Calculated properties

LC-ωPBE-D3(BJ)/SMD//B3LYP-D4 predicts that the wet-etch reaction in which aqueous HF2⁻ breaks the Si-Si bond of silicon modeled as a SiH2(SiH3)-SiH3 cluster (4 further explicit waters, etchant at 1 mol/L, associative path) (remark: this method missed its lab check; the change with temperature is unreliable) has a log₁₀(k_TST/s⁻¹) per bond (80 °C, [etchant] = 1 M) of -5.8.